First-principles data

Crystal	Symmetry	System	Theory	Lattice constant c [Å]	Density [g/cm³]	Mean distance to the nearest neighbour [Å]	Shortest distance from O to its first shell of neighbours [Å]	Longest distance from O to its first shell of neighbours [Å]	Strain normal to the (100) plane [%]	experiment
α-TeO2	P41212	+3% biaxial strain in the (100) plane	DFT-PBEsol	7.671	5.963	1.913	1.912	2.131	-3.205	unstrained TeO2 (paratellurite, P41212): a = 4.796, c = 7.626 Å (single crystal); unstrained TeO2 (α (paratellurite), P41212): density 6 g/cm³ (single crystal)